Calculated properties

InAg<sub>5</sub>Ca (No. 119)
functional: DFT-LDA
volume: 18.8 Å³ per atom